r2SCAN meta-GGA predicts that a tetragonal Co1 Ru1 Si1 V1(201) slab (P4/nmm) has an E$_{surf}$ of 2.6 J m⁻².
r2SCAN meta-GGA predicts that a monoclinic In2 O7 Ti2(20$\bar{1}$) slab (C2/m) has an E$_{surf}$ of 1.1 J m⁻².
r²SCAN+rVV10 predicts that the (110) surface of Cr2Se2S (Pna21) has an E$_{surf}$ of 1.0 J m⁻².
r2SCAN meta-GGA predicts that an orthorhombic Bi2 F10 K2 Tl1(101) slab (Pmmm) has an E$_{surf}$ of 0.2 J m⁻².
r2SCAN meta-GGA gives a hexagonal Be2 Ga1 Ge1 La2(10$\bar{1}$4) slab (P6$_{3}$mc) an E$_{surf}$ of 1.1 J m⁻².
r2SCAN meta-GGA predicts that a cubic Ba2 Ge1 O6 Th1(210) slab (Fm$\bar{3}$m) has an E$_{surf}$ of 1.0 J m⁻².
r2SCAN meta-GGA predicts that a rhombohedral Mg1 O3 Tc1(01$\bar{1}$2) slab (R3c) (remark: may be polar) has an E$_{surf}$ of 1.6 J m⁻².
r2SCAN meta-GGA gives a cubic Cl13 Li6 Ta3(210) slab (Fm$\bar{3}$m) (remark: perhaps lowered by a distortion) an E$_{surf}$ of 0.1 J m⁻².
r2SCAN meta-GGA gives a hexagonal Fe4 Ge1 O8(11$\bar{2}$2) slab (P6$_{3}$mc) an E$_{surf}$ of 1.1 J m⁻².
r2SCAN meta-GGA gives a trigonal Ge2 O6 Tc1(10$\bar{1}$1) slab (P$\bar{3}$1m) (remark: may be polar) an E$_{surf}$ of 1.8 J m⁻².
r2SCAN meta-GGA gives a cubic Be1 Co2 Hf1(311) slab (Fm$\bar{3}$m) an E$_{surf}$ of 2.3 J m⁻².
r2SCAN meta-GGA predicts that the (013) surface of Nb2V4InSn (Amm2) has an E$_{surf}$ of 1.8 J m⁻².
r2SCAN meta-GGA predicts that the (110) surface of Ag2TaSbO6 (C2/c) has an E$_{surf}$ of 0.8 J m⁻².
r²SCAN+rVV10 gives a tetragonal As4 Cd1 Cu3(310) slab (I$\bar{4}$2m) (remark: perhaps lowered by a distortion) an E$_{surf}$ of 0.3 J m⁻².
r2SCAN meta-GGA gives a hexagonal As1 Ba1 Li1(11$\bar{2}$1) slab (P$\bar{6}$m2) (remark: perhaps lowered by a distortion) an E$_{surf}$ of 0.6 J m⁻².
r2SCAN meta-GGA gives a tetragonal Co3 Mn1(112) slab (P4/mmm) an E$_{surf}$ of 2.6 J m⁻².